{"formula": "CuPt6Fe", "sg": "Fm-3m", "case": "V_Fe⁰, 32-atom cell", "xc": "r2SCAN+rVV10", "remark": "not the ground state; doubtful", "total magnetic moment per cell [μB]": 12.39}
{"formula": "Mo3W2Ta4", "sg": "P-3m1", "case": "Hf_Ta (next to 7 Mo, 4 Ta and 3 W), 25% Hf", "xc": "r2SCAN+SOC", "density of states N(E) averaged over approximately E_F ± 0.4 eV [states/eV per atom]": 0.766}
{"formula": "Zn3CdSSe2Te", "sg": "Ima2", "xc": "DFT (LDA)", "remark": "doubtful: it includes the strain energy of another functional's geometry", "alloy formation enthalpy from the Amm2 parent compounds Cd4SSe2Te and Zn4SSe2Te [meV/atom]": 12.34}
{"formula": "Sn3HfS7Se", "sg": "R3m", "case": "V_S⁰ (site 1 of 3), 24-atom cell", "xc": "HISS+SOC", "theoretical largest gap near E_F [eV]": 0.736, "theoretical E_LUMO − E_HOMO [eV]": 0.736}
{"formula": "Ag5ZrSc4 (110) surface", "sg": "P4/mmm", "case": "4.7 Å film", "xc": "hybrid DFT (HSE06)", "remark": "doubtful: it includes the strain energy of another functional's geometry", "E_surf [J/m2]": 1.3}
{"formula": "Te2O3F2", "sg": "P-1", "case": "sheet, 1 layer", "xc": "rVV10", "electron affinity χ [eV]": 4.3}
{"formula": "PdPtHfMg", "sg": "F-43m", "xc": "DFT-PBEsol", "enthalpy of formation [eV/atom]": -0.9}
{"formula": "CrAuSe4", "sg": "P2/m", "xc": "PBEsol+DMFT", "largest long-lived d-shell local moment in the paramagnetic state [μB]": 3.242, "maximum equal-time d-shell moment [μB]": 3.459}
{"formula": "Ni2IrHf5", "sg": "Fmmm", "case": "Ni_Hf⁰ (15-fold site), 32-atom cell", "xc": "SG4", "density of states N(E) averaged over approximately E_F ± 0.4 eV [states/eV per atom]": 0.956}
{"formula": "CrTa2Se4Te2", "sg": "P3m1", "case": "Cl_Se (site 4 of 4), 6.25% Cl", "xc": "DFT-PBEsol", "remark": "doubtful: the cells may be in different spin or electronic states, so their differences needn't come from the stated change", "total magnetic moment per cell [μB]": 0.000}
{"formula": "Ru3Ta", "sg": "P6_3/mmc", "xc": "DFT-PBEsol", "average volume per atom [Å3/atom]": 14}
{"formula": "GeSi2 (001) surface", "sg": "Pmna", "case": "5.5 Å film, hydrogen-capped", "xc": "hybrid DFT (HSE06)", "ionization energy [eV]": 5.6}
{"formula": "Mg2Cd3S5", "sg": "Imm2", "case": "neutral S vacancy (next to 3 Cd and 1 Mg), 30-atom cell", "xc": "hybrid DFT (HSE06)", "theoretical largest gap near E_F [eV]": 2.747, "theoretical E_LUMO − E_HOMO [eV]": 2.747}
{"formula": "SnZrHf2Se8", "sg": "P2/m", "xc": "rVV10", "a-axis lattice constant [angstrom]": 6.695, "unit cell dimension b [angstrom]": 3.821, "lattice parameter c [angstrom]": 12.35}
{"formula": "SnV3Se8", "sg": "P-3m1", "xc": "DFT (LDA)", "remark": "doubtful: it includes the strain energy of another functional's geometry", "alloy formation enthalpy from the P-3m1 parent compounds SnSe2 and VSe2 [meV/atom]": 102.2}
{"formula": "NbSi2C3 (010) surface", "sg": "Imm2", "case": "9.7 Å film", "xc": "HSEsol", "theoretical band gap [eV]": 0.0}
{"formula": "Ga3InN2As2 (11-20) surface", "sg": "R3m", "case": "5.4 Å film", "xc": "DFT-PBEsol", "electron affinity χ [eV]": 4.6}
{"formula": "SnHfS2", "sg": "R-3m", "xc": "PET-MAD-S 1.6 (machine-learned potential)", "remark": "without LO-TO splitting", "highest-frequency Γ mode without LO–TO splitting [cm-1]": 351}
{"formula": "Co2FeSiGe", "sg": "Pmma", "xc": "DFT-PBEsol", "density of states N(E) averaged over approximately E_F ± 0.4 eV [states/eV per atom]": 0.833, "spin polarization P close to the Fermi level [%]": -29.98, "largest atomic spin magnetic moment [μB]": 2.103, "alloy formation enthalpy from the Pmma parent compounds FeCo2Ge2 and FeCo2Si2 [meV/atom]": 12.86}
{"formula": "Zn4TeSe3", "sg": "R-3m", "xc": "rVV10", "second-order elastic constant C33 [GPa]": 29.22, "second-order elastic constant C44 [GPa]": 7.87, "maximum zone-centre phonon frequency ω_max of the modelled cell [cm-1]": 202.2, "alloy formation enthalpy from the R-3m parent compounds ZnTe and ZnSe [meV/atom]": 6.070, "Hill-averaged Poisson ratio": 0.271}
{"formula": "InTi2N (11-20) surface", "sg": "R-3m", "case": "7.7 Å film", "xc": "DFT (r2SCAN)", "average nearest-neighbor distance ⟨d_NN⟩ [angstrom]": 2.249, "geometric slab thickness excluding atomic radii [angstrom]": 6.571, "shortest interatomic contact [angstrom]": 1.953}
{"formula": "L12 GaFe3", "case": "Sc_Ga, 1 in 8", "xc": "DFT-PBEsol", "density of states N(E) averaged over approximately E_F ± 0.4 eV [states/eV per atom]": 0.754, "spin polarization P close to the Fermi level [%]": -26.69, "total magnetic moment per cell [μB]": 54.3, "largest atomic spin magnetic moment [μB]": 2.333}
{"formula": "HgHI", "sg": "P1", "xc": "rev-vdW-DF2", "remark": "doubtful", "hole effective mass (harmonic mean over directions) [m_e]": 3.228}
{"formula": "PbInPd", "sg": "Ima2", "xc": "DFT-PBEsol", "polycrystalline longitudinal sound velocity [km/s]": 3.380, "isotropic aggregate V_S [km/s]": 1.661, "elastic Debye temperature θ_D [K]": 200.5}
{"formula": "GaPd3Pt12", "sg": "P4/mmm", "xc": "DFT (r2SCAN)", "a-axis lattice constant [angstrom]": 3.927, "lattice parameter c [angstrom]": 15.67}
{"formula": "Sc3AsSeS", "sg": "Imm2", "xc": "r2SCAN+rVV10", "remark": "doubtful: it includes the strain energy of another functional's geometry", "alloy formation enthalpy from the Immm parent compounds Sc3AsSe2 and Sc3AsS2 [meV/atom]": 4.639}
{"formula": "L10 NiCo (110) surface", "case": "5.1 Å film", "xc": "EAM (force field)", "E_surf [J/m2]": 2.8}
{"formula": "beta-Y2NCl3", "case": "Br_Cl (site 2 of 3), 1 in 18", "xc": "SCAN+rVV10", "remark": "doubtful: it includes the strain energy of another functional's geometry", "ΔE_sub [eV]": 0.7}
{"formula": "FrHO", "sg": "Cmc21", "case": "neutral Fr interstitial, 36-atom cell, from the pure elements", "xc": "DFT-PBEsol", "ΔE_f [eV]": 4.6}
{"formula": "Ga6Au3Sr2", "sg": "P31m", "case": "Ga_i⁰, 33-atom cell", "xc": "r2SCAN+SOC", "density of states N(E) averaged over approximately E_F ± 0.4 eV [states/eV per atom]": 0.359}
{"formula": "Bi2Pd4Sr (001) surface", "sg": "P4_2/mnm", "case": "10.9 Å film", "xc": "hybrid DFT (HSE06)", "theoretical band gap [eV]": 0.0}
{"formula": "PdBa2Ge (11-20) surface", "sg": "R3m", "case": "6.7 Å film", "xc": "WC", "density of states N(E) averaged over approximately E_F ± 0.2 eV [states/eV per atom]": 0.841}